Simulation summary

Within r2SCAN+rVV10, an M-phase (P21/c) Hf0.5Zr0.5O2 (-111) film with 6 layers of metal ions and vacuum on both sides (Hf and Zr in alternate planes, bare, doped with 2 Dy for Hf and 1 O vacancy per 44 Å² cell, dopants in the outermost cation layer) (remark: not checked against measurements; the k-mesh can miss a band edge; 4f levels left out) is found to have an ionization energy of the surface near the dopants of 5.74 eV, an ionization energy I of the face farther from the dopants of 6.84 eV, an electron affinity Eea of the film face nearer the dopant atoms of 1.83 eV, an electron affinity χ on the far side of the film of 2.93 eV and a calculated energy band gap (counting any surface states) of 3.91 eV. The complex formed by aluminum at a substitutional site and magnesium at a substitutional site in cubic diamond (C) (charge 0, spin 1/2, about Cs symmetry, nucleus: C with 4 C at 1.50 to 1.56 Å, 1.5 Å from the atom with the most spin, mean of 2 alike) was studied in hybrid DFT (HSE06), where its A_iso(¹³C) equals -6.11 MHz, its dipolar ¹³C hyperfine coupling constant T (A∥ = a_iso + 2T) equals 1.50 MHz, its Voronoi spin population of the atom equals 0.003 electrons and its s-orbital spin population in the atom's PAW sphere equals -0.001 electrons.